DFT results

PtS2 (platinum disulfide) (Fd-3m), neutral sulfur on the platinum site (SPt), cell size N_atoms = 24 by GW (G₀W₀@r2SCAN) -> calculated widest gap near the Fermi level 1.001 eV, calculated gap between filled and empty levels 1.001 eV; vs observed: undoped PtS2 (P-3m1): band gap = 0.95 eV
AlGa2InP4 (Pmm2), zinc replacing indium (ZnIn), 1/4 substitution by AM05 -> calculated widest gap near the Fermi level 1.410 eV, calculated gap between filled and empty levels 0.000 eV
scheelite-type barium tungstate by TASK -> calculated widest gap near the Fermi level 5.816 eV, calculated gap between filled and empty levels 5.816 eV
NbW2Mo2S10, neutral S vacancy (next to 2 Mo and 1 W) in a sheet, 30-atom cell by HSE06 hybrid DFT -> calculated widest gap near the Fermi level 0.917 eV, calculated gap between filled and empty levels 0.106 eV